Simulation summary

MACE-MPA-0 (machine-learned potential) run on Sn9Y2Mg (P4/mmm, No. 123), neutral point defect H_i, 24-atom cell, chemical potentials of the pure elements finished: ΔE_f = 0.54 eV
PET-OMAD-S (machine-learned potential) run on GaIrZr4 (I422, No. 97), neutral point defect B_i, 24-atom cell, chemical potentials of the pure elements finished: ΔE_f = 0.13 eV
DFT (LDA) run on aluminum oxychloride, neutral point defect V_O in a sheet, 24-atom cell, chemical potentials of the pure elements (remark: doubtful: it includes the strain energy of another functional's geometry) finished: ΔE_f = 6.94 eV
DFT (PBEsol) run on Ga2MgSe2Te2 (P1, No. 1), neutral point defect V_Te (site 2 of 2), 35-atom cell, chemical potentials of the pure elements finished: ΔE_f = 2.01 eV
DFT (PBEsol) run on AgAu2Pd4 (P1, No. 1), neutral point defect V_Pd (site 8 of 8), 28-atom cell, chemical potentials of the pure elements finished: ΔE_f = 1.36 eV
SevenNet-0 (machine-learned potential) run on Al8NP7 (P-4m2, No. 115), neutral point defect O_i, 64-atom cell, chemical potentials of the pure elements finished: ΔE_f = -1.63 eV
hybrid DFT (HSE06) run on Bi2Mn2Ca (P-3m1, No. 164), neutral point defect V_Bi, 30-atom cell, chemical potentials of the pure elements (remark: doubtful: it includes the strain energy of another functional's geometry) finished: ΔE_f = 3.06 eV
DFT (r2SCAN) run on Mo2Hf2C3 (P-1, No. 2), neutral point defect V_C (next to 3 Hf and 3 Mo), 35-atom cell, chemical potentials of the pure elements finished: ΔE_f = 1.91 eV
hybrid DFT (HSE06) run on CuAuSi (F-43m, No. 216), neutral point defect O_i, 24-atom cell, chemical potentials of the pure elements (remark: doubtful: it includes the strain energy of another functional's geometry) finished: ΔE_f = -0.83 eV
hybrid DFT (HSE06) run on Cd4Se3Te (P-4m2), neutral Te vacancy, 32-atom cell, from the pure elements finished: ΔE_f = 2.95 eV
BEEF-vdW run on Nb4Ta3Zr (P4/mmm, No. 123), neutral point defect V_Zr, 32-atom cell, chemical potentials of the pure elements (remark: doubtful: it includes the strain energy of another functional's geometry) finished: ΔE_f = 1.88 eV
MACE-MPA-0 (machine-learned potential) run on Pt4SrBa8 (P-1, No. 2), neutral point defect V_Ba (site 1 of 4), 26-atom cell, chemical potentials of the pure elements finished: ΔE_f = 2.08 eV